First-principles data

Compound  Case  Theory  Remark  Phonon heat conductivity for 1 × 10²¹ defects per cubic centimeter at 300 K [W/(m·K)]
4H-SiC  Ag replacing Si, polytype 4H, site Si(h), charge state 0, 3 unpaired e⁻, avg. over directions  r²SCAN + T-matrix and Boltzmann transport  this method missed its lab check; leaves out scattering by the defect's spin or reorientation; rough, as it's largely extrapolated to long waves  52.6